Formula, System, Functional, e²qQ/h of ²⁷Al [MHz], ∫(ρ↑ − ρ↓) dV over the atom's Voronoi cell [electrons]
theta-aluminium oxide, "Hf_Al-Mg_Al pair, charge -1, spin 1/2, on the Al site with 6 O at a mean 1.93 Å and the Al site with 6 O at a mean 1.93 Å, about C1 symmetry, nucleus: Al with 6 O at 1.80 to 1.98 Å, 3.06 Å from the atom with the most spin", PBEsol on HSE06 geometries, -4.38, 0.012